Simulation summary

bare Ru(0001), reaction NiCp2 → C10H9Ni* + H* (by C-H scission; NiCp2 = bis(cyclopentadienyl)nickel), 1.01 nm² cell / r2SCAN+rVV10 (remark: this method missed its lab check on barriers; crowded by its periodic images; the adsorbed molecule has a nearly broken bond) / activation energy from the adsorbed state: 0.23 eV
the gas-phase reaction IrCl(CO)2 + NH3 → Ir(NH2)(CO)2 + HCl / ωB97M(2)//PBE0-D3(BJ) (remark: not checked against measurements) / enthalpy change of the reaction at 298 K: 52.9 kJ mol⁻¹